[HSE06] near-interface Si dangling-bond defect (two Ge neighbors, one Si neighbor) in HfO2/SiO2/strained Si0.75Ge0.25(001) (lattice-matched in plane to Si), 0.6 Å into the Si0.75Ge0.25 from interface 4, the lower (001) face of Si0.75Ge0.25 against SiO2, total charge 0, reaction: Si• + HF → Si-F + H (remark: one path at one site in one model; not checked against measurements): reaction energy for infinitely separated reactants and products = 0.60 eV
[LC-ωPBE] N dangling bond (backed by two Si) near the interface of Si3N4 on the polar faces of GaN, 3.3 Å into the amorphous Si3N4 from interface 2, the N face, (000-1), of GaN against Si3N4, total charge 0, reaction: N• + H2 → N-H + H (remark: one path at one site in one model; not checked against measurements): reaction energy for infinitely separated reactants and products = -0.05 eV
[LC-ωPBE] (001) silicon with a Si2N2O overlayer, Si dangling bond (backed by three Si, a centre of the Pb family) near the interface, 0.8 Å into the Si from interface 1, total charge 0, reaction: Si• + HF → Si-F + H (remark: one path at one site in one model; an end point may not be fully relaxed; not checked against measurements): reaction energy for infinitely separated reactants and products = 0.43 eV
[HSE06] Ge dangling bond back-bonded to three Ge atoms near the GeO2/Ge(110) interface, 0.9 Å into the Ge from interface 1, total charge 0, reaction: Ge• + H2 → Ge-H + H (remark: one path at one site in one model; may include a change elsewhere in the stack; not checked against measurements): reaction energy for infinitely separated reactants and products = 1.43 eV
[RPBE] (001) silicon with a Si4O5N2 overlayer, Si dangling bond (backed by three Si, a centre of the Pb family) near the interface, 0.9 Å into the Si from interface 1, total charge 0, reaction: Si• + HF → Si-F + H (remark: one path at one site in one model; not checked against measurements): reaction energy for infinitely separated reactants and products = 1.11 eV
[r2SCAN+rVV10] SiO2 on biaxially strained Si0.75Ge0.25(110) (in-plane lattice constant of Si), Si dangling bond (backed by three Si, a centre of the Pb family) near the interface, 0.9 Å into the Si0.75Ge0.25 from interface 1, total charge 0, reaction: Si• + HF → Si-F + H (remark: one path at one site in one model; not checked against measurements): reaction energy for infinitely separated reactants and products = 0.18 eV
[r2SCAN] Si dangling bond back-bonded to three Si atoms near the HfO2/Si(001) interface, 0.6 Å into the Si from interface 1, the upper (001) face of Si against HfO2, total charge 0, reaction: Si• + HCl → Si-Cl + H (remark: one path at one site in one model; the bonds that change differ from those named; not checked against measurements): reaction energy for infinitely separated reactants and products = 1.42 eV
[HISS] Ga dangling bond backed by two As atoms and one O atom near the Al2O3 interface with the cation-terminated (001) face of In0.5Ga0.5As, 0.5 Å into the In0.5Ga0.5As from interface 2, the lower cation-terminated (001) face of In0.5Ga0.5As against Al2O3, total charge 0, reaction: Ga• + HCl → Ga-Cl + H (remark: one path at one site in one model; the dangling bond's spin starts on another atom; not checked against measurements): reaction energy for infinitely separated reactants and products = 0.48 eV
[RPBE] SiO2 on Si(110), Si dangling bond (backed by three Si, a centre of the Pb family) near the interface, 0.8 Å into the Si from interface 2, total charge 0, reaction: Si• + H2 → Si-H + H (remark: one path at one site in one model; the same calculation in HSE06 missed its lab check): reaction energy for infinitely separated reactants and products = 1.48 eV
[LC-ωPBE] threefold-coordinated Ga atom with one dangling bond and three N neighbours, near the interface between HfO2 and GaN(0001), 0.7 Å into the GaN from interface 1, the Ga face, (0001), of GaN against HfO2, total charge 0, reaction: Ga• + H2 → Ga-H + H (remark: one path at one site in one model; not checked against measurements): reaction energy for infinitely separated reactants and products = 0.88 eV
[LC-ωPBE] As dangling bond on an As–As pair whose other back-bonds go to two Ga, near the Al2O3/As-terminated GaAs(001) interface, 1.2 Å into the GaAs from interface 1, the upper As-terminated (001) face of GaAs against Al2O3, total charge 0, reaction: As• + HF → As-F + H (remark: one path at one site in one model; the dangling bond's spin starts on another atom; an end point may not be fully relaxed; not checked against measurements): reaction energy for infinitely separated reactants and products = 1.14 eV
[r2SCAN+rVV10] near-interface Si dangling bond (back bonds: 2 Si, 1 O) in an Al2O3/SiO2/Si(001) stack, 0.5 Å into the Si from interface 1, the upper (001) face of Si against SiO2, total charge 0, reaction: Si• + H2 → Si-H + H (remark: one path at one site in one model; the same calculation in HSE06 missed its lab check): reaction energy for infinitely separated reactants and products = 0.99 eV
[r2SCAN] Ga3≡N• dangling bond near the Al2SiO5/GaN(0001) interface, 1.1 Å into the GaN from interface 2, the N face, (000-1), of GaN against Al2SiO5, total charge 0, reaction: N• + H2 → N-H + H (remark: one path at one site in one model; not checked against measurements): reaction energy for infinitely separated reactants and products = -0.13 eV
[RPBE] Si dangling bond with one Ge, one O and one Si neighbour near the interface of HfO2/SiO2 on (001)-oriented Si0.5Ge0.5 strained to Si, 0.4 Å into the Si0.5Ge0.5 from interface 4, the lower (001) face of Si0.5Ge0.5 against SiO2, total charge 0, reaction: Si• + H2 → Si-H + H (remark: one path at one site in one model; the same calculation in HSE06 missed its lab check): reaction energy for infinitely separated reactants and products = 1.10 eV
[RPBE] Ge dangling bond with two Ge and one O back bonds near the Ge(001)/Al2O3 interface, 0.3 Å into the Ge from interface 2, the lower (001) face of Ge against Al2O3, total charge 0, reaction: Ge• + H2 → Ge-H + H (remark: one path at one site in one model; an end point may not be fully relaxed; not checked against measurements): reaction energy for infinitely separated reactants and products = 2.06 eV